[HSE06-D3(BJ)//r2SCAN+rVV10] β-phase Si3N4(0001) with surface group densities of 6.0 nm⁻² (NH2) and 6.0 nm⁻² (NH), reaction N-WCl4* + NH3 + NH3 → N-WCl3(NH2)* + NH3·HCl (co-reactant's ligand exchange; following N-H* + WCl5 → N-WCl4* + HCl; the grafted W is bonded to one N of the surface; one surface proton has also moved), 1.50 nm² cell (remark: not checked against measurements): coadsorption energy E_co-ads of both molecules before they react, negative if bound = -1.31 eV, reaction energy from separated reactants to adsorbed products, before desorption = -0.64 eV
[r2SCAN+rVV10] isolated Ag atom adsorbed on bare α-SiO2(0001) terminated by Si–O–Si siloxane bridges (remark: this method missed its lab check on barriers; the search for paths was incomplete; a saddle lies slightly off the traced path): second-lowest directional hopping barrier for surface diffusion = 0.068 eV
[r2SCAN+rVV10 on r2SCAN geometries] TiN(111), with a full layer of F in the places of the next N, recoil ejection of F from the surface, kick along the outward normal to the F atom, which has 3 F-Ti bonds to the surface and lies 0.02 Å below the highest atom, 0.93 nm² cell at 0 K (remark: not checked against measurements): unrelaxed binding energy of F (cost of removal as a neutral atom, all atoms fixed) = 6.52 eV
[binary-encounter-Bethe (BEB) theory on G0W0 levels//ωB97X-D3(BJ)] gaseous AlH, name: aluminium monohydride (remark: not checked against measurements): total ionization cross section at an incident electron energy of 10 eV = 0.653 Å², total ionization cross section at an incident electron energy of 12 eV = 1.35 Å², total ionization cross section at an incident electron energy of 15 eV = 2.35 Å², total ionization cross section at an incident electron energy of 20 eV = 3.61 Å², total ionization cross section at an incident electron energy of 30 eV = 4.68 Å², total ionization cross section at an incident electron energy of 50 eV = 4.89 Å²
[r2SCAN on HSE06 geometries] gallium(III) nitride, cadmium substituting for gallium paired with manganese substituting for gallium, charge +1, spin 1, about Cs symmetry, nucleus: Ga with 4 N at 1.88 to 2.05 Å, 3.26 Å from the atom with the most spin, mean of 2 alike: ⁶⁹Ga quadrupolar coupling constant C_Q = 27.6 MHz, Voronoi spin population of the atom = 0.008 electrons
[LAK on r2SCAN geometries] amorphous In-Zn oxide (In:Zn = 1:2), O atom (bonded to 2 In and 1 Zn; 3.53 Å from the defect) at an O vacancy (charge +2; the missing O was bonded to 1 In and 3 Zn; nearest metals Zn at 2.1 Å, Zn at 2.3 Å, In at 2.6 Å, Zn at 2.9 Å and Zn at 2.9 Å) (remark: such values missed their lab check; a learned potential made the glass): nuclear quadrupole coupling constant C_Q of ¹⁷O = 4.48 MHz
[r2SCAN ΔSCF] a-InGaZnO (In:Ga:Zn = 2:1:2), O atom (neighbours Zn at 2.05 Å (which has 4 O), In at 2.08 Å (4 O), In at 2.10 Å (6 O), In at 2.17 Å (5 O); 2.25 Å from the defect) at an O vacancy (charge +2; the missing O was bonded to 1 In and 3 Zn; nearest metals Zn at 1.9 Å, Zn at 2.4 Å, Zn at 2.4 Å, In at 2.6 Å and Zn at 3.1 Å) (remark: not checked against measurements; a learned potential made the glass; without the cell's charged background, about 0.2 eV higher per unit of positive charge): ΔE_B(O 1s) with respect to the pristine-film O average = 0.56 eV
[r2SCAN with semicore states] amorphous oxide of In and Ga in the atomic ratio 2:1, In atom (bonded to 5 O at 2.11 to 2.28 Å), defect-free, quenched sample 4 (remark: such values missed their lab check, which had only other elements; a learned potential made the glass): C_Q(¹¹⁵In) = 230 MHz
[DFT (r2SCAN)] an O vacancy near the interface of amorphous La2O3 on amorphous SiO2, 4.9 Å into the amorphous La2O3 from interface 1, at a site bonded to 4 La, Fermi level at the VBM of amorphous La2O3, against O2 molecules (remark: one site in one model; includes a wider rearrangement of the stack; not converged with the cell's size; a lower structure may be missing; not checked against measurements): defect formation energy in charge state +2 = -0.72 eV
[r2SCAN+rVV10//rev-vdW-DF2] reaction RhCp(CO)2* + O* → RhCp(CO)* + CO2* on Rh(100) (remark: this method puts whole depositions too far uphill; an adsorbate's ring lies on the surface, and has nearly left its metal; a ligand is bound by another atom than usual): energy of reaction with all species adsorbed separately = 0.18 eV
[DFT (r2SCAN)] amorphous oxide of In and Zn in the atomic ratio 1:5, Zn atom (bonded to 4 O; 2.35 Å from the defect) at interstitial H (charge +1; as a hydroxyl; nearest metals Zn at 2.4 Å, Zn at 2.4 Å, Zn at 2.5 Å, In at 2.7 Å and Zn at 2.7 Å) (remark: not checked against measurements; a learned potential made the glass; without the cell's charged background, about 0.2 eV higher per unit of positive charge; with the core hole its sign may differ): initial-state zinc 1s core-electron binding energy minus its mean value in the film without defects = 0.08 eV, ΔE_B(Zn 1s, initial state) with respect to the same site in the defect-free cell = 0.21 eV
[ωB97M-V without VV10//ωB97X-D3(BJ)] gaseous CrO2(OiPr)2, name: diisopropoxodioxochromium (remark: not checked against measurements): mean static electronic polarisability = 18.8 Å3
[r2SCAN on r2SCAN+rVV10 geometries] bare, unpassivated (111) Cu2O, surface Cu atom (bonded to 2 O; 0.7 Å below the adsorbate-free surface's top heavy atom) beside reacted GaMe3 (split into C2H6Ga (on O) and CH3O (with O from the slab, with no bond to the surface)), coverage 0.81 per nm² (remark: another termination may be more stable; the surface is metastable, as it has a lower form; includes a rearrangement of the slab; other products may be lower): ground-state Bader charge of Cu = 0.58 e, Bader charge on Cu in the core-hole state, including the charge of the hole = 1.12 e
[RPBE//rev-vdW-DF2] reaction MoCp2* → Mo(Cp)* + (Cp)* on Si-terminated Mo5Si3(110) (remark: this method puts whole depositions too far uphill): energy of reaction with all species adsorbed separately = -0.59 eV
[DD-PBE0 on HSE06 geometries] aluminum nitride, magnesium substituting for aluminum paired with zinc substituting for aluminum, charge +1, spin 3/2, about C1 symmetry (remark: the ground state is unsure): summed spin population Σρ(Al) = 0.00 electrons, summed spin population Σρ(Mg) = 0.04 electrons, summed spin population Σρ(N) = 2.86 electrons, summed spin population Σρ(Zn) = 0.10 electrons
[RPBE on rescaled r2SCAN geometries] nickel monosilicide (Pnma, no. 62), freestanding 0.67-nm-thick (010)-oriented thin film, 4 atomic layers, with 3.5 Cl atoms/nm² adsorbed in an ordered layer on the top face: DOS at E_F per conductor atom = 0.380 states/(eV atom)